Calculated properties

interstitial H in amorphous InGaZnO4 of low density (5.53 g/cm³), charge -1, with H bonded to Zn at 1.71 Å, In at 1.89 Å, and 2.46 Å from the nearest O by DFT (r2SCAN) (remark: a learned potential made the glass; this method's wavenumbers just missed their lab check) -> wavenumber of the stiffest harmonic H mode 1422 cm⁻¹, H Bader charge -0.43 e